Q: What does r2SCAN+rVV10, at 300 K with vibrations give for tetragonal AgIn3P2Se2 [P-4m2, No. 115]?
A: The equilibrium volume at 300 K (r2SCAN + phonons) is 26.61 Å³ per atom.

Q: What does r2SCAN, at 300 K with vibrations give for ZrAl4C4 [P-3m1]?
A: The equilibrium volume at 300 K (r2SCAN + phonons) is 11.94 Å³ per atom.

Task: estimate the r2SCAN, at 300 K with vibrations result for V2OF5 [P1].
Answer: equilibrium volume at 300 K (r2SCAN + phonons) 12.77 Å³ per atom

Q: What does r2SCAN, at 300 K with vibrations give for orthorhombic ErNi5B2 [Immm, No. 71]?
A: The equilibrium volume at 300 K (r2SCAN + phonons) is 10.98 Å³ per atom.